{"formula": "K3NpO2F5", "sg": "I41/amd", "xc": "DFT-r2SCAN", "ΔE to next VB (same spin) [eV]": 0.00, "absolute VBM↑–VBM↓ separation [eV]": 1.20}
{"formula": "Gd3BiO7", "sg": "Cmcm", "xc": "DFT-r2SCAN", "ΔE to next VB (same spin) [eV]": 0.03}
{"formula": "Cs3PbCo2F9", "sg": "P-3m1", "xc": "r2SCAN+U", "ΔE to next VB (same spin) [eV]": 0.00}
{"formula": "TlFe(CO3)2", "sg": "R-3", "xc": "r2SCAN+U", "ΔE to next VB (same spin) [eV]": 0.00}
{"formula": "iron(II) selenate", "sg": "Pmn21", "xc": "r2SCAN+U", "ΔE to next VB (same spin) [eV]": 0.00}
{"formula": "RbPdRhF6", "sg": "Imma", "xc": "DFT-r2SCAN", "ΔE to next VB (same spin) [eV]": 0.04}
{"formula": "K2InPuBr6", "sg": "P21/c", "xc": "r2SCAN+rVV10", "ΔE to next VB (same spin) [eV]": 0.00, "absolute VBM↑–VBM↓ separation [eV]": 0.49}
{"formula": "Ni5Te2O12", "sg": "C2", "xc": "r2SCAN+U", "ΔE to next VB (same spin) [eV]": 0.18}
{"formula": "CaLa2FeO6", "sg": "C2/m", "xc": "r2SCAN+U", "ΔE to next VB (same spin) [eV]": 0.35}
{"formula": "Cs2Cu(SO4)2·6H2O", "sg": "P21/c", "xc": "DFT-r2SCAN", "ΔE to next VB (same spin) [eV]": 0.00, "absolute VBM↑–VBM↓ separation [eV]": 0.66}
{"formula": "PaFeH6", "sg": "R-3m", "xc": "DFT-r2SCAN", "ΔE to next VB (same spin) [eV]": 1.34}
{"formula": "manganese tetrafluoride", "sg": "I41/a", "xc": "r2SCAN+U", "ΔE to next VB (same spin) [eV]": 0.00}
{"formula": "MnInCl2F", "sg": "P4/mmm", "xc": "r2SCAN+U", "ΔE to next VB (same spin) [eV]": 0.09}
{"formula": "Ca2CoPoO6", "sg": "P21/c", "xc": "r2SCAN+U", "ΔE to next VB (same spin) [eV]": 0.00}
{"formula": "Cd3MnCl8", "sg": "R-3m", "xc": "r2SCAN+U+rVV10", "ΔE to next VB (same spin) [eV]": 0.11}
{"formula": "KEuCuH4", "sg": "P21/m", "xc": "DFT-r2SCAN", "ΔE to next VB (same spin) [eV]": 0.00, "absolute VBM↑–VBM↓ separation [eV]": 1.78}
{"formula": "K2InPuCl8", "sg": "P2/m", "xc": "r2SCAN+rVV10", "ΔE to next VB (same spin) [eV]": 0.09, "absolute VBM↑–VBM↓ separation [eV]": 2.07}
{"formula": "ZnCoF4", "sg": "P21/c", "xc": "r2SCAN+U", "ΔE to next VB (same spin) [eV]": 0.00}
{"formula": "BaCr2(P2O7)2", "sg": "P-1", "xc": "r2SCAN+U", "ΔE to next VB (same spin) [eV]": 0.00}
{"formula": "C13H13ClCuN2O3", "sg": "P-1", "xc": "r2SCAN+rVV10", "ΔE to next VB (same spin) [eV]": 0.00, "absolute VBM↑–VBM↓ separation [eV]": 0.12}
{"formula": "cobaltic sulfate", "sg": "P-1", "xc": "r2SCAN+U", "ΔE to next VB (same spin) [eV]": 0.01}
{"formula": "Ag3Cd2RuO6", "sg": "C2/m", "xc": "DFT-r2SCAN", "ΔE to next VB (same spin) [eV]": 0.00}
{"formula": "Pu2OBr8", "sg": "Immm", "xc": "r2SCAN+rVV10", "ΔE to next VB (same spin) [eV]": 0.00}
{"formula": "Rb2Mg3CdF12", "sg": "R-3m", "xc": "DFT-r2SCAN", "ΔE to next VB (same spin) [eV]": 0.00, "absolute VBM↑–VBM↓ separation [eV]": 0.21}